formula  case  method  remark  result
gaseous BMe(NMe2)2  name: bis(dimethylamino)(methyl)borane  CCSD(T)//ωB97X-D3(BJ)  -  VIE 7.75 eV
gaseous InF3(NHMe2)  name: (dimethylamine)trifluoroindium  CCSD(T)//ωB97X-D3(BJ)  not checked against measurements  VIE 11.90 eV; IP_ad (cation is a complex of weakly interacting fragments) 9.35 eV; adiabatic electron affinity 1.13 eV; vertical detachment energy of the anion 2.50 eV
gaseous LaH(NMe2)2  name: bis(dimethylamido)hydridolanthanum  CCSD(T)//ωB97X-D3(BJ)  not checked against measurements  VIE 7.63 eV; adiabatic ionization energy 6.93 eV; vertical EA 0.32 eV; adiabatic electron affinity 0.45 eV; vertical detachment energy of the anion 0.57 eV
gaseous V(NtBu)Cl3  name: (tert-butylimido)trichlorovanadium  PBE0-D3(BJ)//ωB97X-D3(BJ)  not checked against measurements; the double hybrid and the other functionals disagree  VIE 9.88 eV; adiabatic electron affinity 2.79 eV; vertical detachment energy of the anion 3.30 eV
gaseous Y(NMe2)2(OH)  name: bis(dimethylamido)(hydroxo)yttrium  CCSD(T)//ωB97X-D3(BJ)  not checked against measurements  VIE 7.60 eV; adiabatic ionization energy 7.02 eV; vertical EA 0.18 eV; adiabatic electron affinity 0.46 eV; vertical detachment energy of the anion 0.66 eV
gaseous NiMe2(cod)  name: (1,5-cyclooctadiene)dimethylnickel  PBE0-D3(BJ)//ωB97X-D3(BJ)  not checked against measurements; the double hybrid and the other functionals disagree  VIE 6.67 eV; adiabatic electron affinity 0.57 eV
gaseous GaCl2(iPr-amd)  name: dichloro(N,N'-diisopropylacetamidinato)gallium  PBE0-D3(BJ)//ωB97X-D3(BJ)  not checked against measurements  VIE 8.15 eV; adiabatic ionization energy 7.82 eV; adiabatic electron affinity 0.30 eV; vertical detachment energy of the anion 2.14 eV
gaseous InMe3(NHMe2)  name: (dimethylamine)trimethylindium  CCSD(T)//ωB97X-D3(BJ)  not checked against measurements  VIE 8.43 eV; adiabatic ionization energy 7.43 eV
gaseous V(O)Et3  name: triethyloxovanadium  ωB97M-V//ωB97X-D3(BJ)  not checked against measurements  VIE 9.35 eV; adiabatic ionization energy (rearranged cation) 6.22 eV; vertical EA 0.92 eV; adiabatic electron affinity 1.59 eV; vertical detachment energy of the anion 2.02 eV
gaseous Hf(OMe)4(NMe3)  name: tetramethoxo(trimethylamine)hafnium  B2GP-PLYP-D3(BJ)//ωB97X-D3(BJ)  not checked against measurements  VIE 9.07 eV; IP_ad (cation is a complex of weakly interacting fragments) 7.76 eV
gaseous Sc(SMe)3  name: tris(methanethiolato)scandium  ωB97M-V//ωB97X-D3(BJ)  not checked against measurements  VIE 8.86 eV; adiabatic ionization energy (rearranged cation) 8.09 eV; vertical EA 0.82 eV; adiabatic electron affinity 1.23 eV; vertical detachment energy of the anion 1.36 eV
gaseous Pt(OH)(hfac)  name: (hexafluoroacetylacetonato)(hydroxo)platinum  ωB97M-V//ωB97X-D3(BJ)  not checked against measurements  VIE 9.27 eV; adiabatic ionization energy 8.82 eV; vertical EA 1.93 eV; adiabatic electron affinity 2.60 eV